| formula | symmetry | system | measured | theory | remark | result |
|---|---|---|---|---|---|---|
| Li2ErCuBr6 | C2 | - | - | PBEsol | - | bulk modulus B 12 GPa |
| La5N4Cl | C2/m | element: N, hole: whole | - | HSE06, with a whole hole | - | energy of the first inflection in the nitrogen K-edge XANES calculated with HSE06 395.6 eV; HSE06 position of the first N K-edge XANES peak 400.3 eV; HSE06 absorption cross section at the first N K-edge peak 1.843 Mb; HSE06 N K-edge XANES main peak position 400.3 eV |
| ordered CdGeSb1.5P0.5 | C2 | - | - | r²SCAN+rVV10 | - | D_calc 5.56 g/cm3; formation energy ΔEcp relative to the most competing phases 62 meV/atom; cohesive energy 2.85 eV atom⁻¹ |
| ScAsTe | Pnma | - | - | ensemble Monte Carlo (on r²SCAN's valleys corrected by HSE06) | with couplings borrowed from higher states | electron drift velocity reduction from E_peak to 2E_peak 9 %; electron peak velocity v_peak 0.48 10⁷ cm/s; field E at which electron vd reaches 90% of v_max 24 kV/cm; μe along the field (Monte Carlo) 330 cm²/(V s); average energy per electron in an electric field of 100 kV/cm 0.218 eV; electron v_avg from x = 0 to 50 nm under an applied field of 100 kV/cm 0.58 10⁷ cm/s |
| AgCoF5 | C2/c | - | - | r²SCAN+U | - | phonon mean free path at 50% cumulative lattice thermal conductivity at 300 K (BTE, r2SCAN+U) 3.1 nm; r2SCAN+U BTE 4ph share of heat-carrying phonon scattering at T = 300 K 25.0 % |
| Hg2CdTe2S | Cmc21 | - | - | r²SCAN+rVV10 | - | bulk modulus B 48 GPa |
| cristobalite-like germanium diselenide | I-42d | - | GeSe2 (phase not stated): formation enthalpy -93.2 kJ/mol, or -0.32198 eV/atom (298.15 K) | r²SCAN+rVV10 | - | formation enthalpy -0.30 eV atom⁻¹ |
| Th4Co3Sb8 | P-4m2 | - | - | r²SCAN+rVV10 | - | D_calc 9.38 g/cm3; formation energy ΔEcp relative to the most competing phases 17 meV/atom; cohesive energy 4.91 eV atom⁻¹; density of states at the Fermi level 0.35 per eV per atom |
| GaGe2Sb | R3m | - | - | r²SCAN | - | bulk modulus B 59 GPa |
| Cd5OS4 | I-4m2 | - | - | HSE06 | - | computed min. direct gap 1.74 eV |
| Zr21S8 | I4/m | - | - | r²SCAN, from the optical spectrum | - | Drude plasma energy ħω_p 2.14 eV |
| Ag2CdGeTe4 | I-4 | - | - | MPB, on r²SCAN+rVV10 with the gap of HSE06 | - | shortest wavelength with anomalous dispersion in a waveguide 1809 nm |